First-principles data

formula; space group; system; theory; remark; surface formation energy [J/m2]
(112)-oriented Li5SbTe surface; No. 109; -; r²SCAN+rVV10; -; 0.5
(110)-oriented HfZr2Ta2Al2Si surface; No. 63; -; DFT (r2SCAN); -; 2.2
(0001)-oriented CdZnSnSb2Te surface; No. 156; -; r²SCAN+rVV10; -; 0.4
(001)-oriented Pt8CrO4(SO4)7 surface; No. 81; spin polarization neglected; DFT (r2SCAN); -; 2.0
(110)-oriented Cu2ZnCr8TiS16 surface; No. 115; -; DFT (r2SCAN); -; 0.6
ScFeSi; Pnma; (101) surface; DFT (r2SCAN); -; 1.7
RuO2; P42/mnm; (210) surface; DFT (PBEsol); -; 1.6
(113)-oriented FePd2ZnP surface; No. 129; -; DFT (r2SCAN); -; 1.2
TaOI2Cl; C2/m; (101) surface; r²SCAN+rVV10; -; 0.2
(001)-oriented Zr2Ir3Pt3 surface; No. 99; -; DFT (r2SCAN); -; 2.3
(011)-oriented Nb8Mn12Be3Al surface; No. 10; -; DFT (r2SCAN); -; 2.3
(041)-oriented Mn2Co3Al surface; No. 65; -; DFT (r2SCAN); -; 2.1
(0001)-oriented LiZn3Sc2S6 surface; No. 156; -; r²SCAN+rVV10; -; 0.6
(012)-oriented GeO2 surface; No. 62; -; DFT (r2SCAN); -; 0.6
(112)-oriented Fe5B3 surface; No. 140; -; DFT (r2SCAN); -; 2.7
(111)-oriented Ti6VO12 surface; No. 1; -; DFT (r2SCAN); -; 1.0
TiNb4Te8; P63/mmc; (0001) surface; r²SCAN+rVV10; -; 0.7
(111)-oriented CsNdTe4 surface; No. 125; -; r²SCAN+rVV10; perhaps lowered by a distortion; 0.4
(111)-oriented Mn22SnB6 surface; No. 225; -; DFT (r2SCAN); -; 1.8
Co4IrGa8; P4/mmm; (101) surface; DFT (r2SCAN); -; 1.3
(0001)-oriented Ni18AlO38 surface; No. 148; spin polarization neglected; DFT (r2SCAN); -; 0.0
ZnBe3O4; I-42m; (102) surface; DFT (r2SCAN); -; 1.3
(210)-oriented Ta2WSi surface; No. 133; -; DFT (r2SCAN); -; 2.9
(101)-oriented ordered Cs0.75Na0.25Ge0.5Si0.5 surface; No. 62; -; DFT (r2SCAN); perhaps lowered by a distortion; 0.3
ScHf3N4; Pm-3m; (100) surface; DFT (r2SCAN); -; 1.6
(31-1)-oriented Tl2Sn2S3 surface; No. 15; -; r²SCAN+rVV10; -; 0.3
(102)-oriented Sr2Tc3O8 surface; No. 65; -; DFT (r2SCAN); -; 1.5
(101)-oriented ordered FrNdMg0.5Cd0.5Po3 surface; No. 38; -; r²SCAN+rVV10; -; 0.4
CdTe; R-3; (10-10) surface; r²SCAN+rVV10; -; 0.2
(0001)-oriented LiYZn2S4 surface; No. 164; -; r²SCAN+rVV10; -; 0.5
(211)-oriented cubic NaWO3 surface; -; -; DFT (r2SCAN); -; 1.4
(100)-oriented YFeC2 surface; No. 38; -; DFT (r2SCAN); -; 1.8